Calculated properties

[r²SCAN+rVV10] LuKTe₂ (R3̄m): volume = 33.7 A^3/atom
[DFT-HSE06] CsLaMo2O8 (P4/nnc): calculated band gap = 5.38 eV
[r²SCAN+rVV10] cubic NaCs₂SbCl₆: pressure coefficient of the mean refractive index = 21.85 10⁻³ per GPa, maximum stress-optic coefficient = 5.6 per TPa, highest AO figure of merit for longitudinal acoustic waves = 11.1 10⁻¹⁵ s³/kg, largest Brillouin scattering figure of merit n⁷p²/ρv = 210 10⁻⁹ m² s/kg
[DFT-PBE] Li2CuSiP (Amm2): volume = 14.2 A^3/atom